## removal of SH from gaseous SiCl(SH) to leave SiCl
ωB97M-V//ωB97X-D3(BJ) results
remark: not checked against measurements
bond dissociation energy at 0 K: 3.71 eV

## reaction PH2(NCO)(g) → PH(NCO)(g) + H(g)
B2GP-PLYP-D3(BJ)//ωB97X-D3(BJ) results
remark: not checked against measurements
bond dissociation energy at 0 K: 3.14 eV